Simulation summary

According to B2GP-PLYP-D3(BJ)//ωB97X-D3(BJ), the gas-phase dissociation PtMe → Pt + CH3 (remark: not checked against measurements; a ground state's spin is unsure) has a BDE at 0 K of 2.98 eV. According to HSE06 on r2SCAN geometries, an O atom (bonded to 2 In, 1 Ga and 1 Zn; to 1 In, 1 Ga and 2 Zn without the defect; 2.81 Å from the defect) at interstitial H (charge -1; as H on metal; nearest metals In at 1.9 Å, In at 1.9 Å, Ga at 2.8 Å, Ga at 2.8 Å and Zn at 3.2 Å) in amorphous-phase InGaZnO4 (remark: such values missed their lab check; a learned potential made the glass; usually not the lowest form at this charge; includes a lasting rearrangement of the glass; the sign means little, as η is near 1) has a ¹⁷O quadrupole coupling C_Q (eQV_zz/h) of 1.51 MHz. At the PBE0-D3(BJ)/SMD//B3LYP-D4 with 12 explicit outer waters level, the aqueous equilibrium [TaO(OH)3(H2O)2] + C3H4O4 ⇌ [Ta(C3H2O4)(OH)3(H2O)] + 2 H2O (ligand, in any protonation state: malonate) (remark: not checked against measurements, and ωB97M-V/SMD's mean absolute error on binding constants is 1.8 log units) shows a log10(Keq) at T = 25 °C of 5.9. At the PBEsol ΔSCF on r2SCAN+rVV10 geometries level, a Xe atom (in FXe; bonded to F, and to O of the surface) of reacted XeF2 (split into FHOXe (with OH from the slab, with no bond to the surface) and F (on Si)) on α-cristobalite SiO2(101) with 4.9 single silanols per nm² (coverage 0.61 per nm²) (remark: not checked against measurements; other products may be lower; less sure, as electrons probably drifted into a level that the hole pulls down) shows a Xe 3d5/2 binding energy shift relative to Xe bonded to 2 F in gas-phase XeF2 of -1.51 eV. According to rev-vdW-DF2, CH3C/Cu(111) (surface cell area 0.9 nm²) (remark: at best metastable in rev-vdW-DF2) has a surface work function at 10.0 adsorbates/nm² of 3.20 eV, an adsorbate Bader charge, averaged over the adlayer, at 10.0 adsorbates/nm² of -0.41 e, a surface work function at 11.1 adsorbates/nm² of 2.98 eV and an adsorbate Bader charge, averaged over the adlayer, at 11.1 adsorbates/nm² of -0.41 e. According to r2SCAN meta-GGA, an H atom (neighbours In at 1.78 Å (which has 5 O), Ga at 2.05 Å (4 O), In at 2.30 Å (4 O); nearest O at 2.34 and 2.40 Å) at interstitial H (charge -1; as H on metal; nearest metals In at 1.8 Å, Ga at 2.1 Å, In at 2.3 Å, Ga at 3.3 Å and In at 3.4 Å) in amorphous oxide of In and Ga in the atomic ratio 1:1 (remark: such values missed their lab check, which had only other elements; a learned potential made the glass; usually not the lowest form at this charge) has a ²H quadrupole coupling C_Q (eQV_zz/h) of 0.058 MHz and a quadrupolar asymmetry of 0.36. At the r2SCAN+rVV10 level, Sc/Ta co-substituted HfO2 (monoclinic, P21/c) with cation fractions of 6.25% and 6.25%, respectively (relaxed lattice parameters and positions (zero stress), one Hf28Sc2Ta2O64 SQS, no configurational averaging) shows an effective coordination number of O of 3.4 and an average length of bonds to O of 2.120 Å. At the HSE06 ΔSCF on r2SCAN+rVV10 geometries level, a surface Hf atom (bonded to 6 O, and to O of the adsorbate; 1.8 Å below the adsorbate-free surface's top heavy atom) beside intact adsorbed CF3COOH on hydroxylated m-HfO2(-111) with terminal and bridging OH coverages of 2.3 and 2.3 nm⁻² (adsorbate coverage of 0.76 per nm²) (remark: its lab check passed, but had no case like this; its calibration, in a metal, may not carry over; at best metastable, as a reacted form is lower; a bond of the surface opens; less sure for a transition metal in a compound) shows an EB(Hf 4f7/2) (adsorbate-free surface E_vac = 0, calibrated to one experimental line) of 21.53 eV. According to r2SCAN+rVV10, the reaction H* + H* → H2(g) (recombinative desorption) at the two atoms of the upper terrace's last dimer (Ge-H and Ge-H) on stepped Si(001)-(2×1) (rebonded SB steps, otherwise clean) (4.73 nm² surface cell) (remark: this method missed its lab check on barriers; a structure isn't fully relaxed; the steps were kept buckled, though a level form with spins is lower in some methods) has a reverse barrier from the adsorbed products of 0.69 eV. At the harmonic transition-state theory on r2SCAN+rVV10//rev-vdW-DF2 level, the reaction CHC* → CH* + C* on Co/Si-terminated CoSi(100) precovered with 12.8 Si per nm² (surface cell area 1.17 nm²) (remark: the same calculation in rev-vdW-DF2 missed its lab check on clean surfaces' barriers; the surface itself rearranges; the barrier may be too high, as the path starts above the reactants' lowest state; the products may have a lower form, or attract; the slab's lower magnetic state isn't used) shows a log10(k_rev/s⁻¹) at 300 °C, per site at unit coverages of 5.5. According to CCSD(T)//PBE0-D3(BJ), the gas-phase reaction Al(SH)3 → Al(SH)2 + SH (remark: not checked against measurements) has a bond dissociation enthalpy at 298 K of 384.7 kJ/mol. At the PBE0-D3(BJ)/SMD//B3LYP-D4 level, neutral Si–O bond hydrolysis in Si(OH)3–OSiH3 (SiO2 cluster model) in water (associative pathway in pure water, 2 extra explicit H2O) (remark: this method missed its lab check) shows a relative Gibbs energy of the pre-reactive complex (25 °C, separated reactants as zero) of 7.7 kJ/mol, a G_rel of the 1st TS (forming Si–O bond, 25 °C, zero at separated reactants) of 56.2 kJ/mol, a Gibbs free energy of the intermediate (adduct) relative to the separated reactants at 25 °C of 54.0 kJ/mol, a Gibbs free energy ΔG at 25 °C of the second transition state, involving cleavage of the Si–O bond and 3 hydrogen transfers, referenced to infinitely separated reactants of 88.5 kJ/mol and a product-complex free energy at 25 °C, referenced to the free reactants of 24.4 kJ/mol. At the r2SCAN meta-GGA level, an H atom (of a hydroxyl; nearest O at 0.985 and 1.81 Å; its O has Ga at 1.92 Å (which has 4 O), Zn at 2.01 Å (4 O), Zn at 2.18 Å (4 O)) at interstitial H (charge +1; as a hydroxyl; nearest metals Ga at 2.4 Å, Zn at 2.5 Å, Ga at 2.7 Å, Ga at 2.8 Å and Zn at 2.8 Å) in amorphous oxide of Ga and Zn in the atomic ratio 2:1 (remark: such values missed their lab check, which had only other elements; a learned potential made the glass) shows a ²H quadrupole coupling C_Q (eQV_zz/h) of 0.233 MHz and a quadrupolar asymmetry of 0.06. At the r2SCAN meta-GGA level, substitutional gold on the silicon site in zincblende SiC (charge-neutral, N↑ − N↓ = 3) shows a gold–carbon distance for the 4 closest carbon neighbors of 2.13 Å and an Au–C bond-stretching force constant (4 nearest C neighbours) of 6.2 eV/Å². At the a collision-limit estimate on ωB97M(2)//PBE0-D3(BJ) level, the gas-phase reaction GaMe2(Me-amd) → GaMe2 + Me-amd (Me-amd: N,N'-dimethylacetamidinato) (remark: not checked against measurements) shows a log10 of an upper bound on the high-pressure rate constant in s⁻¹ at 200 °C of -26.2, a log10 of an upper bound on the high-pressure rate constant in s⁻¹ at 300 °C of -18.1 and a log10 of an upper bound on the high-pressure rate constant in s⁻¹ at 400 °C of -12.5. According to HSE06-D3//r2SCAN+rVV10, CF2 adsorption on clean Ia-3 Y2O3(111) (0.52 intact molecules per nm²) (remark: not checked against measurements; at best metastable, as a reacted form is lower in r2SCAN+rVV10) has an adsorption energy E_ads (negative = exothermic) of -2.29 eV.